- NbRuSb (space group F-43m, cubic), (331) surface plane: r2SCAN+rVV10 (remark: may be polar) surface energy γ 2.38 J/m2
- ErPtSi (space group Pnma, orthorhombic), (201) surface plane: r2SCAN surface energy γ 1.57 J/m2
- SmPt2Si2(103) slab (space group P4/nmm): r2SCAN surface energy γ 1.42 J/m2